First-principles data

rock-salt ScP, at 4 GPa by r2SCAN → electron-phonon resistivity at 300 K 13 uOhm cm
cubic Laves phase LuAl2 by PBEsol → electron-phonon resistivity at 300 K 25 uOhm cm
hexagonal WC (P-6m2), -2.4% uniaxial strain along [0001] by PBEsol → electron-phonon resistivity at 300 K 10 uOhm cm [experimental value: unstrained WC (WC type, P-6m2): resistivity = 19.2 μΩ cm]
AlB2-type YB2 (P6/mmm) by r2SCAN → electron-phonon resistivity at 300 K 15 uOhm cm [experimental value: resistivity = 39 μΩ cm (298 K)]
body-centered cubic K by PBEsol → electron-phonon resistivity at 300 K 6 uOhm cm [experimental value: resistivity = 6.15 μΩ cm (DC)]
WMoIrAg (Pmm2) by PBEsol → electron-phonon resistivity at 300 K 28 uOhm cm
NiSi2 (Fm-3m), -2.25% uniaxial strain along [001], other dimensions held by PBEsol → electron-phonon resistivity at 300 K 11 uOhm cm [experimental value: unstrained NiSi2 (Fm-3m): resistivity = 50 μΩ cm (approximate value, silicide formed at 750 C)]
Ta (Im-3m) by r2SCAN → electron-phonon resistivity at 300 K 14 uOhm cm [experimental value: resistivity = 12.45 μΩ cm (293 K)]
fcc Ir (Fm-3m), +2.4% uniaxial strain along [001] by PBEsol → electron-phonon resistivity at 300 K 5 uOhm cm [experimental value: unstrained Ir (fcc, Fm-3m): resistivity = 5.3 μΩ cm (273 K)]
LaSe (Fm-3m), on the lattice of LaSb by PBEsol (remark: doubtful) → electron-phonon resistivity at 300 K 51 uOhm cm [experimental value: unstrained LaSe (NaCl type, Fm-3m): resistivity = 50 μΩ cm]
HfZr2NbN4 (P-6m2) by PBEsol → electron-phonon resistivity at 300 K 35 uOhm cm
BaAlSi (P-6m2) by PBEsol (remark: doubtful) → electron-phonon resistivity at 300 K 73 uOhm cm